First-principles data

r²SCAN+U+rVV10 shifted to the HSE06 gap run on orthorhombic K2VCl6 [Pnnm] finished: RI at 589 nm (along a) = 2.09, b-axis refractive index at 589 nm = 2.05, nc(589 nm) = 1.97
r²SCAN+rVV10 shifted to the HSE06 gap run on hexagonal CsAgBrF [P63mc] finished: RI at 589 nm (polarization ⊥ c) = 1.82, nc(589 nm) = 1.68
r²SCAN shifted to the HSE06 gap run on triclinic IrTa(PO4)3 [P1] finished: 589 nm refractive index for polarization 34° off the c-axis = 1.41, 589 nm refractive index for polarization 58° off the c-axis = 1.49, principal refractive index at 589 nm (23° from a) = 1.61
r²SCAN+rVV10 shifted to the HSE06 gap run on monoclinic Na2ZrSb2Se6 [C2/m] finished: refractive index n for 589 nm light polarised normal to (001) = 3.06, b-axis refractive index at 589 nm = 4.81, RI at 589 nm (along a) = 5.08
r²SCAN shifted to the HSE06 gap run on triclinic RuAs4 [P-1] finished: refractive index n at 37° from [010] (λ = 589 nm) = 4.66, principal refractive index at 589 nm (27° from a) = 5.07, 589 nm refractive index for polarization 21° off the c-axis = 5.43
r²SCAN+U shifted to the HSE06 gap run on monoclinic MgVAs2O7 [P21/c] finished: principal refractive index at 589 nm (5° from a) = 1.88, refractive index at 589 nm nearly normal to the ab plane = 1.94, b-axis refractive index at 589 nm = 1.96
r²SCAN shifted to the HSE06 gap + spin-orbit coupling run on rhombohedral TlInAl2Cl8 [R-3] finished: RI at 589 nm (polarization ⊥ c) = 1.84, nc(589 nm) = 1.85
r²SCAN+rVV10 shifted to the HSE06 gap run on triclinic C7H10Al3FNO12P3 [P-1] finished: 589 nm refractive index for polarization 51° off the c-axis = 1.52, principal refractive index at 589 nm (45° from a) = 1.63, 589 nm refractive index for polarization 41° off the c-axis = 1.64
r²SCAN shifted to the HSE06 gap run on rhombohedral Al2O3 [R-3] finished: RI at 589 nm (polarization ⊥ c) = 1.71, nc(589 nm) = 1.69 [experimental value: Al2O3 (corundum, R-3c): refractive index 1.77 (single crystal, at 589 nm, in the basal plane, synthetic); Al2O3 (sapphire, R-3c): refractive index 1.77 (single crystal, at 500 nm, along c)]
r²SCAN+rVV10 shifted to the HSE06 gap run on Rb5Te3 [I4/m] finished: RI at 589 nm (polarization ⊥ c) = 2.09, nc(589 nm) = 2.35
r²SCAN shifted to the HSE06 gap run on tetragonal Cs2Pb(NO3)2Cl2 [I41/amd] finished: RI at 589 nm (polarization ⊥ c) = 1.84, nc(589 nm) = 1.80
r²SCAN shifted to the HSE06 gap run on orthorhombic YbAl2S4 [Cccm] finished: RI at 589 nm (along a) = 2.20, b-axis refractive index at 589 nm = 2.17, nc(589 nm) = 2.16